DFT results

formula; symmetry; case; method; work function [eV]
MgAu(113) surface; P4_2/mmc, no. 131; -; r²SCAN; 4.1
Co5Ga6(011) surface; Immm, no. 71; -; r²SCAN; 4.2
Y2Rh3AuCd2(112) surface; P-4m2, no. 115; -; r2SCAN+rVV10; 4.0
ZrRh2Pt(111) surface; P4/mmm, no. 123; -; r²SCAN; 4.7
Ti3N2(01-15) surface; R-3c, no. 167; -; r²SCAN; 3.2
VCoRuSi(102) surface; P4/nmm, no. 129; -; r²SCAN; 4.3
antimony arsenide(0001) surface; R-3m, no. 166; -; r2SCAN+D4; 4.2
BiInS2; P21/m; (100) surface; r2SCAN+rVV10; 4.6
TiMn2C(110) surface; I4/mmm, no. 139; -; r²SCAN; 4.4
Mg3Co2Ru(0001) surface; P-3m1, no. 164; -; r²SCAN; 3.5
Fe2Pd3CuAl6(01-14) surface; P-3m1, no. 164; -; r²SCAN; 4.8
FeNiSbAs(011) surface; P2_1/m, no. 11; -; r²SCAN; 4.8